When the tetragonal NaPoSe2 (001) surface [I4_1/amd, tetragonal] (11.9 Å thin film) is calculated with AM05 (remark: doubtful), the vacuum work function is 4.2 eV.